Simulation summary

With GGA-PBEsol, we obtain for Co7Pt [Immm] a magnetization M of 1.5 Bohr magnetons per atom.

Calculations on substitutional palladium on the iridium site (11-fold site) in intermetallic Sc2Hf2Ir3 [R-3m, No. 166] (1 in every 21 substituted) with HSE yield an energy of substitution of 0.7 eV.

Calculations on substitutional cadmium on the aluminum site in Nb4AlC3 MAX phase (25% Cd-doped) with HSE yield a N(E) within ~0.4 eV of EF of 0.229 states/eV per atom.

With BEEF-vdW, we obtain for intermetallic Sc2Au4ZnGa [R-3m, No. 166] (remark: doubtful: it includes the strain energy of another functional's geometry) an E_form of -0.6 eV atom⁻¹.

Calculations on a neutral vacant gold site (next to 12 Cu) in intermetallic Au3Cu8 [C2/m, No. 12] (in the gold-rich limit, using a cell of 33 atoms) with r²SCAN yield an E_f of 1.6 eV.

Calculations on the (101) surface of ZrNb2N [P4/nmm] (9.4 Å film) with HSE yield a calculated energy gap of 0.0 eV.

With PET-MAD-S 1.6 (machine-learned potential), we obtain for ordered FrZn0.5Cd0.5Sb0.75As0.25 [Imm2, No. 44] a volume per atom of 39 Å3/atom.

Calculations on the (110) surface plane of intermetallic TaNiAl2 [P4/mmm, No. 123] (8.0 Å thick film) with r²SCAN yield an average nearest-neighbour interatomic distance of 2.507 Å, a film thickness t from the outermost nuclear positions of 6.169 Å and a min. internuclear distance of 2.387 Å.

Calculations on Z-phase TaCrN [P4/nmm, No. 129] with PBEsol+DMFT yield a maximum long-time d-shell magnetic moment in the paramagnetic phase of 0.120 μ_B, a maximum instantaneous local moment of a d shell of 1.871 μ_B and a quasiparticle mass enhancement of 1.194.

With vdW-DF2, we obtain for La5Sn2Ge (lanthanum tin germanide) [Pbam, No. 55] (remark: doubtful: it includes the strain energy of another functional's geometry) an E_form of -0.6 eV atom⁻¹.

Calculations on a neutral K vacancy (site 1 of 2) in K2TiWN4 [I-4] (40-atom cell) with TM (remark: doubtful: the moment doesn't fit the electron count, so bands are partly filled on this k-mesh) yield a total magnetization of the cell of 0.748 μ_B and a largest on-site spin moment of 0.039 μ_B.

Calculations on In1 N7 Sc6 Si1 Y1 [P1, No. 1] (closely spaced dopants) with r²SCAN yield a d_min(Si–Si) of 2.376 Å.

With HSE, we obtain for CaMg2CdTe4 (calcium magnesium cadmium telluride) [I4/mmm, No. 139] an E_form of -1.0 eV atom⁻¹.

Calculations on LaPtGe2 (lanthanum platinum germanide) [Cmcm, No. 63] with rev-vdW-DF2 yield a N(E) within ~0.2 eV of EF of 0.362 states/eV per atom.

Calculations on VTe4 (vanadium telluride) [P4/mcc, No. 124] with r²SCAN (remark: doubtful: it includes the strain energy of another functional's geometry) yield an E_form of -0.2 eV atom⁻¹.

With HSE, we obtain for the (110) surface of Y2SiSe [I41/amd] (8.1 Å film) a work function of 3.7 eV.

Calculations on neutral gold on the titanium site in intermetallic Ti2MoAu [Fm-3m, No. 225] (32-atom simulation cell, with respect to the elemental phases) with GGA-PBEsol yield an E_f of 1.0 eV.

Calculations on a neutral vacant carbon site in C1 N3 V1 W3 [P3m1, No. 156] (calculated in a cell of 32 atoms) with r²SCAN yield an average outward displacement of the defect's nearest neighbors of 0.017 Å and a largest host-atom relaxation distance of 0.103 Å.

Calculations on substitutional tin on the arsenic site (site 1 of 2) in As2 In7 N2 P3 [Cm, No. 8] (25% Sn-doped) with B3LYP yield a calculated HOMO-LUMO gap of 0.000 eV.

With GGA-PBEsol, we obtain for In2TiF6 [C2/m] a CBM effective mass of 1.42 m_e.

With r²SCAN, we obtain for substitutional sodium on the zirconium site in ZrRu3C (zirconium ruthenium carbide) [Pm-3m, No. 221] (1 in every 8 substituted) a unit cell dimension a of 4.072 Å, an average distance from the dopant site to its 12 nearest neighbors of 2.939 Å and a ΔV_atom/V_atom of -0.014 %.

Calculations on 2H-niobium disulfide [P63/mmc, No. 194] with TPSS yield a N(E) within ~0.4 eV of EF of 0.708 states/eV per atom.

Calculations on a neutral vacant sulfur site (site 2 of 6) in MgCd2S3 (magnesium cadmium sulfide) [Cm, No. 8] (calculated in a cell of 36 atoms) with HSE yield a calculated maximum gap around the Fermi energy of 2.663 eV and a calculated HOMO-LUMO gap of 2.663 eV.

With GGA-PBEsol, we obtain for substitutional niobium on the aluminum site (site 2 of 2) in monocalcium aluminate [P21/m, No. 11] (1 in every 8 substituted) (remark: doubtful: differences from other cells or methods may come from unequal k-meshes, smearings or other settings) a largest on-site spin moment of 0.896 μ_B.